Simulation summary

A (100) thin film of Ag2GaY8 (~8 Å thick, indexed on the ordered crystal's axes, outermost Ag replaced by Cd) was studied in LDA, where its work function equals 3.65 eV. An ultrathin sheet of GeS4Se4Sn3 was studied in vdW-DF-C09, where its electron affinity equals 5.51 eV. Within optB88-vdW, Ru(Al) in Al2Pd (Fm-3m) (on 1 of 32 sublattice sites) (remark: doubtful) is found to have a DOS near EF (about ±0.4 eV) of 0.402 states/eV per atom. A neutral Ta vacancy in Ca2TaPt3Si4 (P-4m2) (40-atom cell, from the pure elements) was studied in PET-OMAD-S (machine-learned potential), where its ΔEf equals 1.24 eV. Within optPBE-vdW, Nb2O6Sn (C2/c) is found to have a computed min. direct gap of 2.037 eV. Au(V) in Ir3V (Pm-3m) (on 1 of 8 sublattice sites) was studied in r²SCAN, where its DOS near EF (about ±0.4 eV) equals 0.657 states/eV per atom. AgGdSi (P-62m) was studied in MACE-MPA-0 (machine-learned potential), where its modulus of rigidity (Hill average) equals 49.86 GPa, its E_Hill equals 124.3 GPa, its elastic stiffness constant C11 equals 133.9 GPa, its elastic stiffness constant C12 equals 45.36 GPa, its elastic stiffness constant C13 equals 58.55 GPa and its elastic stiffness constant C33 equals 144.4 GPa. Sr2Ni2Pd4Sn (C2) was studied in HSE, where its formation enthalpy equals -0.45 eV atom⁻¹. Al9Co4Ni2 (R3) was studied in rMS-RPBEl (remark: doubtful: it includes the strain energy of another functional's geometry), where its mixing energy relative to Co2Al3 and Ni2Al3 in the P-3m1 structure equals -1.820 meV atom⁻¹. CoCu2Pt (P4mm) was studied in r²SCAN, where its DOS near EF (about ±0.4 eV) equals 0.602 states/eV per atom, its electron spin polarization in an energy window around EF equals -43.07 % and its largest local spin magnetic moment μ_spin equals 2.033 μ_B. Within PET-OMat-S (machine-learned potential), N(Se) in rock-salt SeSn (Fm-3m) (on 1 of 16 sublattice sites) is found to have a substitution energy of 2.17 eV. Within r²SCAN, Co2Ge2MoSiTi3 (Pm) is found to have a cell volume per atom of 14.0 Å^3/atom. Si(Al) (14-fold site) in Al2Cu4ScTi (P4/mmm) (on 1 of 8 sublattice sites) was studied in r²SCAN, where its cell parameter a equals 4.269 angstrom, its c equals 6.084 angstrom, its average distance from the impurity site to the 14 nearest atoms equals 2.806 angstrom and its volumetric strain based on volume per atom equals -0.666 %. Within HSE, CsNbTe4Tl2(001) (I-42m) (4.5 Å slab) is found to have a computed band-gap energy of 2.63 eV. Within GGA-PBEsol, Hg(Ga) (5-fold site) in Ba2Ga3GeZn4 (C222) (on 1 of 9 sublattice sites) (remark: doubtful) is found to have a substitution energy of 0.04 eV. Within PBEsol+U+SOC, BaCoO2(10-10) (P3_121) (6.6 Å slab) is found to have a net magnetization of 0.75 Bohr magnetons per atom. PdSiZr (P-62m) was studied in PET-OMat-S (machine-learned potential), where its formation enthalpy equals -0.96 eV atom⁻¹. tetragonal Cl3CsSr(100) (15.5 Å slab) was studied in HSE12s, where its computed min. direct gap equals 6.069 eV. PdPtSi2 (Pmn2_1) was studied in r²SCAN, where its formation enthalpy equals -0.61 eV atom⁻¹. Within r2SCAN+rVV10, Ni(Pt) in BPt2Y (P3_212) (on 1 of 18 sublattice sites) is found to have a substitution energy of 1.19 eV. Cs2LiCrBr6 (P-3m1) was studied in BLYP, where its computed band-gap energy equals 1.63 eV. L12 InPt3(111) (6.9 Å slab) was studied in PBEsol+SOC, where its DOS near EF (about ±0.2 eV) equals 0.873 states/eV per atom. In(Al) in AlCr3Nb2 (R-3m) (on 1 of 4 sublattice sites) was studied in r²SCAN, where its substitution energy equals 1.82 eV. Within PET-OMat-S (machine-learned potential), Co7Ir4MnW4 (Pm) (middle pair) is found to have a pair interaction energy E_int (negative values indicate attraction) of -0.006 eV.